Formula, Functional, Segregation energy per defect [eV], Specific grain-boundary energy [J/m2], Grain boundary excess volume [Å], Specific resistance AR [fΩ m²]
S-doped Cu Σ5(210) grain boundary (substitution at the loose site), "r2SCAN (relaxing)", -1.26, -0.411, 1.34, 0.8667